triclinic Cs2 Na2 S3 Se1 Zr1 (space group P1, no. 1), constrained to the Cs2Ag2ZrS3Se lattice
functional: PBEsol
static dielectric constant: 8

tetragonal ordered SnSe0.5S0.5 (space group I41/amd, no. 141)
functional: PBEsol
computed band gap: 0.0 eV

monoclinic ordered CdS0.5Se0.25Te0.25 (space group C2/m, no. 12)
functional: HSE06
volume: 23 Å³/atom

Zn2HfSiO6 (space group R3)
functional: PBEsol
bulk modulus: 221 GPa